DFT results

- ordered In0.25Al0.75As (space group P-43m), silicon substitutional on aluminum, alloy with ordered site occupancies: r²SCAN distance from the Si atom to its nearest neighbour, As (charge -1) 2.41 Å, displacement of the Si atom from the lattice site (charge -1) 1.42 Å